DFT results

LaMnO3 [P4/mbm]; r2SCAN+rVV10; density of states within about 0.2 eV of the Fermi level 0.121 states/eV per atom; spin polarisation near the Fermi level 99.99 %; largest spin moment on one atom 3.535 μB; vs lab value: LaMnO3 (Pnma): ordered moment 3.7 μB (for Mn)
FeCo8 [I4/mmm]; DFT-PBEsol; density of states within about 0.2 eV of the Fermi level 1.053 states/eV per atom; spin polarisation near the Fermi level -69.30 %; largest spin moment on one atom 2.542 μB
ZrSc₂Pt₃Hg₃ [Amm2], lattice fixed to that of ZrSc₂Pt₃Zn₃; HSE12; density of states within about 0.2 eV of the Fermi level 0.512 states/eV per atom
Mo6SnPb [P4/mmm]; DFT (LDA); density of states within about 0.2 eV of the Fermi level 1.147 states/eV per atom
MgInSnSb [P4mm], lattice fixed to that of MgInSnBi; TM (remark: doubtful); density of states within about 0.2 eV of the Fermi level 0.410 states/eV per atom
V₄N [Pm3̄m]; DFT (r2SCAN); density of states within about 0.2 eV of the Fermi level 1.161 states/eV per atom; elastic constant C11 242.3 GPa; elastic constant C12 241.4 GPa; elastic constant C44 -44.45 GPa
Ti₄MoCu₃ [P4/mmm], -0.8% axial strain in the [100] direction; DFT (r2SCAN); density of states within about 0.2 eV of the Fermi level 0.784 states/eV per atom; spin polarisation near the Fermi level 0.98 %; largest spin moment on one atom 0.757 μB; energy relative to the unstrained cell 0.574 meV/atom; uniaxial stress, positive in tension -1.027 GPa
MgZnSiAl₂ [I4mm]; TASK; density of states within about 0.2 eV of the Fermi level 0.263 states/eV per atom